Within r2SCAN+rVV10, Na3Tl3AgCl8 (space group C2/m) is found to have a largest local spin moment inside an integration sphere of 0.39 μB.
Within DFT (r2SCAN), CuO5Se (space group No. 19) is found to have a largest local spin moment inside an integration sphere of 0.53 μB, a mean spin splitting ⟨ΔEs⟩ of the filled bands (topmost 1 eV) of 0.016 eV, an average spin splitting within 1 eV above the conduction band minimum of 0.012 eV and an altermagnetic stabilisation energy, min E_other − min EAM of 1.5 meV per magnetic atom.